Q: What does DFT (r2SCAN) give for ordered In$_{0.8}$Al$_{0.2}$P$_{0.4}$As$_{0.6}$ (space group R3m, No. 160)?
A: The mean electron mass is 0.06 m_e.

Task: estimate the r2SCAN+rVV10 result for Pt3 S5 Se1 (space group R3, No. 146) (at the lattice parameters of Mo$_{3}$S$_{5}$Se).
Answer: mean distance to the nearest neighbour 2.362 Å and mean distance from the Pt site to its 6 nearest neighbours 2.372 Å

Task: estimate the hybrid DFT (HSE06) result for Ba1 Cu2 Eu1 F2 Se2 (space group P4mm, No. 99) (under biaxial strain of -2% in the (001) plane).
Answer: net moment 0.88 μB/atom

Q: What does DFT-PBEsol give for ScHf2Fe9 (space group R-3m) (-4.5% uniaxial strain along [0001], other dimensions held)?
A: The calculated band gap is 0.00 eV.

Task: estimate the DFT-PBEsol result for Co2 Ni4 Pd1 Pt1 (space group Pmmm, No. 47) (+1% [100] uniaxial strain, lateral dimensions fixed).
Answer: mean distance to the nearest neighbour 2.544 Å, shortest distance from Ni to its first shell of neighbours 2.542 Å and longest distance from Ni to its first shell of neighbours 2.556 Å

Q: What does PBEsol+DMFT give for Nb3Co (space group P4/mmm) (on the lattice of Nb3Ru)?
A: The largest lasting moment of a d shell in the paramagnet is 0.730 μB, the largest instantaneous moment of a d shell is 1.751 μB and the mass enhancement of the quasiparticles is 1.815.

Q: What does PET-OMat-S (machine-learned potential) give for Cd1 Hg5 S2 Te4 (space group P3m1, No. 156)?
A: The volume is 33.4 Å³/atom.

Task: estimate the optB88-vdW result for ordered Ta$_{0.5}$Nb$_{0.5}$N (space group P$\bar{3}$m1, No. 164) (under biaxial strain of -0.75% in the (11$\bar{2}$0) plane).
Answer: density of states within about 0.2 eV of the Fermi level 0.286 states/eV per atom, mean Fermi velocity 4.138 10⁵ m/s, energy relative to the unstrained cell 2.178 meV/atom and mean in-plane stress, positive in tension -4.362 GPa

Task: estimate the PET-MAD-S 1.6+D3(BJ) (machine-learned potential) result for O8 Sr1 Ti1 V2 (space group P$\bar{3}$m1, No. 164) (P$\bar{3}$m1 symmetry prior to optimization).
Answer: volume 14.4 Å³/atom

Task: estimate the SevenNet-0 (machine-learned potential) result for HfCuGa (space group Pnma) (remark: without LO-TO splitting).
Answer: top optical phonon 225 cm-1

Q: What does PET-OMat-S (machine-learned potential) give for Cu2 Ir1 Ni1 (space group C2/m, No. 12) (under biaxial strain of -2% in the (100) plane)?
A: The energy relative to the unstrained cell is 13.44 meV/atom and the mean in-plane stress, positive in tension is -9.117 GPa.

Task: estimate the DFT (r2SCAN) result for Sr2CaMgCu4P4 (space group C2/m).
Answer: volume 18.7 Å³/atom